Compound & Symmetry & System & Theory & Remark & Result \\
\hline
gas-phase dissociative ionization e⁻ + Co(vtms)(CO)2(NO) → Co(vtms)(CO)(NO)⁺ (rearranged) + CO + 2 e⁻ & - & vtms: vinyltrimethylsilane & PBE0-D3(BJ)//ωB97X-D3(BJ) & not checked against measurements & 0 K thermochemical threshold energy 7.92 eV \\
missing O atom near the interface of a SiO$_2$ film on Si(001) & - & 5.9 Å into the amorphous SiO2 from interface 1, total charge 0, reaction: Si-Si + a free H atom → Si• + H-Si, or a bridge of H & hybrid DFT (HSE06) & one path at one site in one model; an end point may not be fully relaxed; may include a change elsewhere in the stack; the path dips below its start; not checked against measurements & ΔE$_{rxn}$ -0.80 eV \\
Mo & Im-3m & randomly placed W atoms on Mo sites, 12.0 per 100 lattice sites & DFT-PBEsol & - & RMS atomic displacement from lattice sites 0.00 Å; maximum principal strain of any cell against the equal-volume ideal crystal, uncertainty up to 2 percentage points 0.2 % \\
bare (001) surface of the monoclinic polymorph of HfO$_2$ & - & ordered monolayer of the carboxylic acid C8H8O2 (R-COOH → RCOO* + H*, R = benzyl, H* on a surface anion), molecular coverage 2.53 nm⁻², 2 per periodic cell & BEEF-vdW on rev-vdW-DF2 geometries & not checked against measurements; the surface may rebuild to a lower form; includes a rearrangement of the surface & monolayer formation energy per molecule from the uncoated substrate and the vapor (negative values favorable) -2.38 eV \\
am-In$_2$O$_3$ & - & In atom (bonded to 6 O at 2.08 to 2.27 Å), quenched sample no. 5, free of defects & HSE06 on r2SCAN geometries & such values missed their lab check, which had only other elements; a learned potential made the glass & ¹¹⁵In quadrupolar coupling constant C_Q -198 MHz \\
a Si dangling bond (backed by three Si) with added F near the interface of HfO2/SiO2 on Si(001) & - & 0.6 Å into the Si from interface 1, the upper (001) face of Si against SiO2 & HISS & one site in one model; shallow levels aren't counted; a lower structure may be missing & Fermi-level-independent charge state within the band gap of Si 0.00 e \\
wurtzite beryllium monoxide & P6$_3$mc, #186 & defect pair of a B dopant on a Be site and a H interstitial, charge 0, Cs symmetry, local vibrational mode: the 2nd highest of 3, a bend or wag of H across its bond to B & HSE06 at r2SCAN's lattice & - & harm. freq. 1833 cm^-1 \\
thermal ALD of CuAl on Al/Cu-terminated η2-CuAl(001) (axes b < c < a) from Cu(hfac)(cod), then AlH3(N(CH3)3) & - & doses: 10 Pa for 2 s then 100 Pa for 10 s, with 5 s purges, cod: 1,5-cyclooctadiene, hfac: hexafluoroacetylacetonate & a mean-field microkinetic model on r2SCAN+rVV10//rev-vdW-DF2 (worse than guessing on published processes) & this model missed its lab check; the precursor already loosens a ligand as it lands; the model has no sink for the precursor's carbon, so any that stays limits growth; some by-products' volatility is assumed; saturation is unsure, as dense layers rebuild the surface; the cycles deposit an excess of the co-reactant's metal, off the film's composition, with solid Al2O3 favoured; the co-reactant alone keeps depositing its own metal & net growth per cycle (GPC) of Al at 400 °C 3.2e+06 atoms/nm²; net growth per cycle (GPC) of Cu at 400 °C 0.80 atoms/nm² \\
low quartz (silicon(IV) oxide) & - & defect pair of a Zr dopant on a Si site and an O vacancy defect, net spin moment: 1 μB for charge +1, 0 μB for charge 0 & HSE06 + one-dimensional multiphonon theory & one charge is never the lowest (negative U); such values missed their lab check badly, and real capture can be far faster & direct MPE hole capture cross section at 300 K (initial charge 0) 7.8e-19 cm²; direct MPE hole capture cross section at 150 K (initial charge 0) 5.9e-19 cm²; direct MPE hole capture cross section at 450 K (initial charge 0) 1.4e-18 cm²; hole capture coefficient C$_p$ at 300 K by direct multiphonon capture, initial charge state 0 4.5e-12 cm³/s; thermal activation energy of σ$_p$ near 300 K, hole capture by the defect in charge state 0 0.03 eV \\
Y on Ta's site in amorphous Ta50N32O18 & - & mean over sites & DFT (r2SCAN) & a learned potential made the glass & Q$_B$(Y) 1.70 e; atomic volume of Y from Bader analysis 12.3 Å³; local moment on the Y atom 0 μ_B; nearest-neighbour distance from Y 2.21 Å \\
(0001)-oriented α-Al$_2$O$_3$ with its surface hydroxylated to 15.3 bridging OH per nm² & - & Al atom (bonded to 3 C, and to O of the surface) of intact adsorbed Al(iBu)3, coverage = 0.73/nm2 & HSE06 ΔSCF on r2SCAN+rVV10 geometries & not checked against measurements & core-level Al 2p3/2 binding-energy shift (relative to Al bonded to 3 C in gaseous Al(iBu)3) -2.05 eV \\
4H-carborundum & - & defect pair of an O dopant on a C site and a Ti dopant on a Si site, 4H polytype, charge +1, spin 1/2, on the hexagonal site of C and the quasi-cubic site of Si, about Cs symmetry, nucleus: O with 3 Si at 1.90 to 1.92 Å and 1 Ti at 2.13 Å, part of the defect, 2.13 Å from the atom with the most spin & r2SCAN on HSE06 geometries & - & e²qQ/h for ¹⁷O 4.15 MHz; site spin magnetisation (Voronoi-cell integration) 0.038 electrons \\
elementary step WBr5* → WBr4* + Br* on the Si termination of tetragonal WSi2(112) at 6.4 nm⁻² Cl precoverage & - & surface cell area 1.24 nm² & RPBE//rev-vdW-DF2 & the layer has a lower arrangement that the search missed; the surface itself rearranges; the layer rearranges into a higher form than its reference, and a lower one may exist; may include a further rebuilding of the surface; it binds differently on the clean surface & TS energy shift, covered minus clean surface, gas-referenced 2.75 eV \\
a single Nb adatom on bare ZrN(100) & - & - & r2SCAN+rVV10 & the program warned about an electronic state & minimum adatom–N distance at the TS of the lowest-barrier hop 2.19 Å; elevation above the unadsorbed surface's outermost atom at the activated state of the easiest hop 1.73 Å; Bader charge at the saddle point of the lowest-barrier hop 0.24 e; adatom spin moment magnitude (Hirshfeld) at the lowest-barrier hopping saddle point 0.95 μ_B \\
Os & P63/mmc & free-standing 1.08 nm thick (0001) film, 5 atomic layers, with 7.7 H atoms/nm² adsorbed in an ordered layer on the top face & PBEsol on rescaled r2SCAN geometries & not checked against measurements & [E(slab + n H) − E(slab) − (n/2) E(H$_2$)]/n without ZPE -0.69 eV \\
initially bare Au(111), after adsorbing 1.1 O per nm² & - & 0.87 nm² cell & r2SCAN+rVV10 & this method missed its lab check on level shifts & vacuum level relative to the Fermi level 5.48 eV; ΔΦ relative to the unmodified surface 0.21 eV \\